* gaseous InF3(thf), name: trifluoro(tetrahydrofuran)indium: B2GP-PLYP-D3(BJ)//ωB97X-D3(BJ) (remark: not checked against measurements) ionisation energy (vertical) 11.61 eV, adiabatic ionisation energy to the rearranged cation 9.64 eV, vertical electron affinity 0.09 eV, adiabatic electron affinity for forming the anion as weakly bound fragments 1.47 eV, vertical detachment energy (VDE) of the anion as a loosely bound fragment complex 3.97 eV
* monoclinic gallium sesquioxide, Si-C pair (Si(Ga)–C(O)), lowest-energy structure taken separately for each charge: HSE06 (remark: not checked against measurements) lowest of the three principal elastic dipole components, charge -1, Fermi level pinned to the VBM (positive = lattice dilation) 1.9 eV, elastic dipole tensor, middle principal component, q = -1, E_F at VBM, positive if the defect expands the lattice 2.0 eV, largest principal elastic dipole component, q = -1, Fermi level referenced to and set at the VBM (positive sign for lattice dilation) 7.1 eV
* BN (F-43m), intrinsic stacking fault on (111), under 3% compressive strain along the plane's normal, counting the work against that constant stress: LDA on r2SCAN geometries fault-induced potential step ΔV (electron potential energy), crossing towards the cation face 0.088 eV
* an N dangling bond (backed by two Si and one Ga) near the interface of Si3N4 on the polar faces of GaN, 1.4 Å into the amorphous Si3N4 from interface 1, the Ga face, (0001), of GaN against Si3N4: TASK (remark: one site in one model; one charge is only metastable; the glass itself may hold the carrier; the same calculation in HSE06 missed its lab check) E_t − E_v (0/-1), GaN 0.11 eV
* bare C54-phase TiSi2(001), surface Ti atom (bonded to 8 Si, and to F of the adsorbate; level with the adsorbate-free surface's top heavy atom) beside intact adsorbed hexafluoroacetylacetone (enol), adsorption density 0.64 nm⁻²: PBEsol ΔSCF on r2SCAN+rVV10 geometries (remark: its lab check passed, but had no case like this; the thin slab distorts; the surface is metastable, as it has a lower form) Ti 2p3/2 BE shift from the substrate signal 0.50 eV
* gallium monoarsenide (GaAs) (F-43m), C substituting for Ga at the Ga core of a 30° Shockley partial, Burgers vector 1/6⟨112⟩, line along ⟨110⟩, glide plane (111), core structure: glide set, with its core atoms paired along the line, one defect per 16.0 Å of line: dielectric-dependent r2SCAN hybrid on r2SCAN geometries (remark: the same calculation in r2SCAN missed its lab check in Si; includes the potential of a charged line, which depends on the cell) defect–dislocation binding energy for q = +1, positive for attraction 1.37 eV
* 4H-SiC (P63mc), interstitial N, 4H polytype, charge 0, Cs symmetry, local vibrational mode: the highest of 4, mainly a stretch of C-N: HSE06 at r2SCAN's lattice harmonic vibrational wavenumber 1366 cm-1
* hafnium(IV) silicate (HfSiO4) (I4_1/amd), vacancy-vacancy pair (V(O)–V(O)), charge +1, spin 1/2, about C2v symmetry, nucleus: Hf with 7 O at 2.03 to 2.25 Å, 3.67 Å from the atom with the most spin, mean of 2 alike: DD-PBE0 on HSE06 geometries (remark: hardly checked against measurements for such a metal; the orbital term is left out, and may be large; the isotropic part lacks core polarization) ¹⁷⁷Hf isotropic hyperfine parameter a_iso 37.2 MHz, ¹⁷⁷Hf dipolar HFC A_dip (A∥ = A_iso + 2A_dip) 4.96 MHz
* gas-phase ligand exchange Ru(Me-amd)2(CO)2 + Al(CH3)3 → Ru(Me-amd)(CH3)(CO)2 + Al(Me-amd)(CH3)2, Me-amd: N,N'-dimethylacetamidinate: r2SCAN-D4//ωB97X-D3(BJ) (remark: not checked against measurements) ΔH_TS (298 K, singlet, step 2 of 2, vs. separated reactants) -78.1 kJ/mol
* isolated Ru adatom on Co(10-10): RPBE d(ad–Co), shortest, most stable site 2.40 Å, adsorption height at the most stable site, measured from the clean surface's topmost atom 1.37 Å, Bader charge q in the most favorable site -0.16 e, absolute Hirshfeld spin moment of the adatom at its most stable site 2.01 μ_B
* wurtzite AlN containing 8.33 at.% lanthanum relative to total cations, (0001) epitaxial film, -3% biaxial strain, alloy modeled by one Al44La4N48 SQS: r2SCAN+rVV10 (remark: this method missed its lab check) electronic dielectric constant in the basal plane 4.64, high-frequency dielectric constant parallel to the c axis 4.88
* an isolated pair of neutral Ar and Mo atoms, lowest electronic state found, spin-unrestricted: scalar-relativistic r2SCAN ⟨S**2⟩ at r = 0.25 Å 6.08, ⟨S**2⟩ at r = 0.3 Å 12, ⟨S**2⟩ at r = 0.35 Å 2.05, ⟨S**2⟩ at r = 0.4 Å 2.02, ⟨S**2⟩ at r = 0.45 Å 2.04, ⟨S**2⟩ at r = 0.5 Å 2.01
* Zr7As4 (C2/m), relaxed using the r2SCAN functional, b the shortest axis and a the longest: r2SCAN + SOC Fermi velocity averaged over the Fermi surface 2.48 ×10⁵ m/s
* amorphous phase of InGaZnO4 (3 K/ps quench), Zn atom (bonded to 4 O; to 5 O without the defect; 3.92 Å from the defect) at interstitial H (charge -1; as a hydroxyl; nearest metals Ga at 2.3 Å, Zn at 2.5 Å, Zn at 2.6 Å, In at 3.0 Å and Zn at 3.1 Å): LAK on r2SCAN geometries (remark: such values missed their lab check; a learned potential made the glass; it may ionize in a larger cell; metals trap two of the electrons, and in HSE06 such forms are almost never as stable as charge +1) ⁶⁷Zn NQCC (C_Q) -26.1 MHz
* trimolybdenum silicide (Mo3Si) (Pm-3n), substrate-free layer, 0.67 nm thick, parallel to the (100) plane, slab of 5 atomic layers ending in molybdenum/silicon planes on both sides: r2SCAN (remark: this method missed its lab check on elements' work functions) Φ 4.61 eV
* gas-phase reaction SnH3(OiPr) → SnH2(OiPr) + H: a collision-limit estimate on PBE0-D3(BJ) (remark: not checked against measurements) log10 of the upper limit to the high-pressure-limit rate constant (s⁻¹) at 200 °C -15.9, log10 of the upper limit to the high-pressure-limit rate constant (s⁻¹) at 300 °C -10.2, log10 of the upper limit to the high-pressure-limit rate constant (s⁻¹) at 400 °C -6.1
* Si in place of one Co atom 2.1 Å below the Al/Co-terminated CoAl(110) surface: rev-vdW-DF2 (remark: metastable, as a structure with a displaced host atom lies lower) perpendicular height of silicon measured from the outermost atoms of the clean surface -1.66 Å, Si offset from the lattice site 0.48 Å, Si–Co NN distance 2.35 Å, Si–Al NN distance 2.57 Å, q_Bader(Si) -0.81 e, largest shift in a host atom's position 0.45 Å
* HF on the AlN(0001) surface with 3/4 ML NH2 and 1/4 ML NH3 on the top Al atoms, adsorbed as the whole molecule, 1.00 per square nanometre: r2SCAN+rVV10 (remark: the slab has an unscreened polarization field; at best metastable, as a reacted form is lower in r2SCAN+rVV10) shortest hydrogen bond donated by the adsorbate's F-H group, H···N distance 1.45 Å, largest change in F-H bond length on adsorption 0.106 Å
* gas-phase reaction CH3C(CH3)2CH3 → CH3C(CH2)(CH3)CH3 + H: RPBE//PBE0-D3(BJ) (remark: not checked against measurements) reaction enthalpy Δ_rH at T = 298 K 400.1 kJ/mol
* adlayer of MoCp on Mo(321), A = 1.11 nm²: rev-vdW-DF2 (remark: at best metastable in rev-vdW-DF2; lies above a mixture of thinner and denser layers in rev-vdW-DF2) Φ at 5.4 adsorbates per nm² 4.04 eV, mean net charge per adsorbate from Bader analysis, coverage 5.4 per nm² -0.13 e
* O vacancy near the interface of SiO2 on the polar faces of GaN, interface 2 between GaN (N face, (000-1)) and amorphous SiO2, 4.8 Å into the SiO2, 2 Si nearest neighbours: HISS (remark: one site in one model; shallow levels aren't counted; a nearby site is lower; a lower state of another sort isn't counted) stable charge state q at E_F = E_V (GaN) 2 e, thermodynamically stable charge state at E_F = E_CBM in GaN 0.00 e
* a-HfO2 with a surface OH coverage of 6.7 per nm², reaction O-H* + Hf(NMe2)4 → O-Hf(NMe2)3* + HNMe2 (Hf(NMe2)4 = tetrakis(dimethylamido)hafnium) at a full inhibitor layer of trimethoxy(phenyl)silane (bound by SiPh(OMe)3 + H* → SiC8H11O2* + CH4O; 2.5 per nm²), surface cell area 1.19 nm², p = 10 Pa: transition-state theory on r2SCAN+rVV10 (remark: not checked against measurements; from a constrained structure, not a true saddle; one patch of a glass that a learned potential made; the final products' energy is unknown; with estimated vibrations) log₁₀ of the net reaction rate per surface site (s⁻¹) at 150 °C, side reactions ignored -48.6, log₁₀ of the net reaction rate per surface site (s⁻¹) at 250 °C, side reactions ignored -40.4, log₁₀ of the net reaction rate per surface site (s⁻¹) at 350 °C, side reactions ignored -34.7
* hydroxylated wurtzite ZnO(0001) (5.6 bridging OH/nm²), surface Zn atom (bonded to 4 O; 1.3 Å below the adsorbate-free surface's top heavy atom; one of 3 alike) beside reacted GaMe3 (split into C2H6Ga (on O) and CH3 (on Zn)), adsorption density 0.92 nm⁻²: r2SCAN+rVV10 (remark: the slab has an unscreened polarization field; other products may be lower) minimum bond distance r_min(Zn–O) 1.95 Å, longest Zn–O bond length 2.12 Å
* hafnium(III) iodide (HfI3) (P6_3/mcm), at the r2SCAN equilibrium geometry: HSE06 (remark: without dispersion, so weakly bound layers or chains may lie too far apart; this method found a gap on its coarse mesh, which may be false) areal ballistic conductance for transport normal to the (0001) plane 0.155 ×10¹⁵ S/m², areal ballistic conductance for transport normal to the (10-10) plane 0.00758 ×10¹⁵ S/m², areal ballistic conductance for transport normal to the (11-20) plane 0.00742 ×10¹⁵ S/m², areal ballistic conductance for transport normal to the (10-11) plane 0.111 ×10¹⁵ S/m²
* gas-phase reaction HfCp2Cl2 + C6H5OH → Hf(OC6H5)CpCl2 + CpH, second reactant: a molecular model of a phenolic hydroxyl; surface modeled: an oxidised carbon mask, or a resist: transition-state theory with Eckart tunneling on PBE0-D3(BJ)//ωB97X-D3(BJ) (remark: not checked against measurements; part of the path wasn't followed, so the barrier may be higher) log10 of the high-pressure-limit rate constant (cm³ molecule⁻¹ s⁻¹) at 100 °C -24.3, log10 of the high-pressure-limit rate constant (cm³ molecule⁻¹ s⁻¹) at 200 °C -22.7, log10 of the high-pressure-limit rate constant (cm³ molecule⁻¹ s⁻¹) at 300 °C -21.5, log10 of the high-pressure-limit rate constant (cm³ molecule⁻¹ s⁻¹) at 400 °C -20.7
* Hf single atom on pristine GaSe monolayer, free-standing, landing site, 64 atoms in the sheet supercell: HSE06+rVV10 on r2SCAN+rVV10 geometries HOMO energy referenced to vacuum at the atom-bearing face -4.26 eV, lowest unoccupied eigenvalue aligned to the electrostatic vacuum potential on the atom's side -3.60 eV
* CHCO(a) → CH(a) + CO(a) on the platinum (111) surface: r2SCAN+rVV10//rev-vdW-DF2 (remark: not checked against measurements) reaction energy for separately adsorbed reactants and products -1.16 eV
* an isolated pair of neutral Cl and Sc atoms, lowest electronic state found, head-on collision, by centre-of-mass energy: scalar-relativistic CCSD(T) (remark: not checked against measurements) r_min at 1 eV 1.670 Å, r_min at 3 eV 1.608 Å, r_min at 10 eV 1.458 Å, r_min at 30 eV 1.240 Å, r_min at 100 eV 0.948 Å, r_min at 300 eV 0.711 Å
* reaction MoH(Cp)* → MoH* + (Cp)* on Si-terminated tetragonal MoSi2(112): harmonic transition-state theory on rev-vdW-DF2 (remark: this method missed its lab check on barriers; the surface itself rearranges; no saddle, and the path may rise further) log10(k_rev/s⁻¹) at 300 °C, per site at unit coverages 12.8
* wurtzite AlN with Y on 8.33% of the cation sites, with the dopants confined to every second basal plane, stress-free, Al44Y4N48 cell, lowest unconstrained path found for polarization reversal in 48 formula units: r2SCAN (remark: not checked against measurements) polarization reversal barrier 78.8 meV per formula unit
* the gas-phase ion-pair formation e⁻ + TiCl2(OEt) → TiCl(OEt)⁺ + Cl⁻ + e⁻: ωB97M-V//ωB97X-D3(BJ) (remark: not checked against measurements) thermochemical threshold at 0 K 8.16 eV
* OH-terminated amorphous SiO2 (4.1 OH nm⁻²), band of the rock of CH3 bonded to N (mixed with the antisymmetric N-C stretch of CH3 bonded to N; the 4th highest in wavenumber of 4 such; one mode per cell) at the reacting site before the step O-H* + O-SiMe2(NMe2)* → (O)2SiMe2* + HNMe2 (earlier: SiMe2(NMe2)2 binds at O-H and loses NMe2 as HNMe2), simulation cell of 1.5 nm²: PBEsol (remark: not checked against measurements; one small patch, and a learned potential made the glass; rough, from few k-points) per-cell infrared absorption intensity summed over x and y in the surface plane 20 km/mol